Simulation summary

formula & symmetry & case & functional & remark & result & measured \\
\hline
Br1 Cl1 Hf2 N2 & - & atomically thin sheet & SevenNet-0 (machine-learned potential) & - & average in-plane Young's modulus Y$_{2D}$ 95.92 N/m & - \\
Li2TaNbO6 & R-3 & at 8 GPa & DFT (PBEsol) & - & volume per atom 10.2 Å³ per atom & - \\
hexagonal In1 Te1 & No. 194 & under biaxial strain of -3.6% in the (0001) plane & PBE+D3(BJ) & - & a-axis lattice constant 4.155 angstrom; lattice parameter c 17.90 angstrom; calculated density 6.018 g cm⁻³; mean distance to the closest neighbouring atom 2.800 angstrom; minimum first-shell distance around In 2.774 angstrom; longest In bond length in the first coordination shell 2.825 angstrom & unstrained In1 Te1 (I4/mcm): density 6.29 g/cm³ (298 K) \\
monoclinic Co1 Fe3 Mn3 & No. 8 & under biaxial strain of +1% in the (100) plane & DFT (r2SCAN) & doubtful & mean density of states in a window of roughly ±0.2 eV centred on E$_{F}$ 1.490 states/eV per atom; total energy per atom referenced to zero strain 2.800 meV atom⁻¹; mean in-plane normal stress in the tension-positive convention 4.290 GPa & - \\
LiAg3 & P63/mmc & - & PET-OMat-S (machine-learned potential) & - & heat of formation -0.15 eV/atom & - \\
monoclinic ZrO$_{2}$ & - & under biaxial strain of -1.5% in the (001) plane & DFT (PBE) & - & longest Zr bond length in the first coordination shell 2.295 angstrom; strain component in the direction normal to (001) 1.455 % & - \\
AlB3N4 & P3m1 & +1% biaxial strain in the (11-20) plane & hybrid DFT (HSE06) & - & calculated bandgap energy 4.78 eV & - \\
tetragonal Sc1 Te2 Tl1 & No. 123 & - & DFT (PBEsol) & doubtful & mean density of states in a window of roughly ±0.2 eV centred on E$_{F}$ 0.630 states/eV per atom & - \\
tetragonal ordered Hf$_{0.25}$Zr$_{0.75}$O$_{2}$ & No. 111 & under biaxial strain of -2% in the (110) plane & GW (G0W0 from PBEsol) & - & calculated bandgap energy 5.65 eV & - \\
trigonal As1 Ga1 In1 Sb1 & No. 156 & (0001) plane strained biaxially by +1.5%, remaining dimensions unchanged & DFT (PBE) & - & calculated bandgap energy 0.00 eV & - \\
cubic Fe7 W1 & No. 229 & under +1.5% shear between [110] and [001] & DFT-LDA & - & mean density of states in a window of roughly ±0.2 eV centred on E$_{F}$ 0.651 states/eV per atom; spin polarization near the Fermi level 3.62 %; max. atomic spin moment m$_{s}$ 2.306 μB; total energy per atom referenced to zero strain 1.205 meV atom⁻¹; τ$_{shear}$ 2.322 GPa & - \\
InCuSnBi & P3m1 & - & rev-vdW-DF2 & doubtful & average Fermi velocity 8.347 10⁵ m/s & - \\
monoclinic Nb1 Ni6 V1 & No. 12 & +1% strain applied along the [001] axis & DFT (PBEsol) & - & longest Nb bond length in the first coordination shell 2.578 angstrom; average transverse strain -0.373 % & - \\
trigonal ordered MoSe$_{0.5}$Te$_{1.5}$ & No. 156 & under biaxial strain of -1.5% in the (0001) plane & PBE+D3(BJ) & - & strain component in the direction normal to (0001) 0.691 % & - \\
CdZnSeTe & P3m1 & +0.75% biaxial strain in the (11-20) plane & DFT-LDA & - & m$_{e}$* 0.07 m_0 & - \\
tetragonal Co1 Fe1 Pt6 & No. 139 & - & DFT (PBE) & - & net magnetic moment μ 0.00 Bohr magnetons per atom & - \\